Calculated properties

Crystal, Space group, Method, Total magnetic moment per atom [μB per atom], measured
orthorhombic AgNi₅, Cmmm, DFT (LDA), 0.43, -
VSeTe, P3m1, DFT (LDA), 0.34, -
monoclinic Co₃FePt₂, P2/m, WC, 1.40, -
monoclinic CrMnS₆Ta, Cm, DFT-PBEsol, 0.65, -
cubic Fe₃NPt, Pm-3m, LDA (VWN), 1.56, saturation moment per atom 1.55 μB
rhombohedral GdS₂Tl, R-3m, TASK, 1.75, -
Sr2MnSnO6, I4/m, DFT (r2SCAN), 0.30, -
orthorhombic Co₃Ta, Pmmn, DFT (r2SCAN), 0.83, -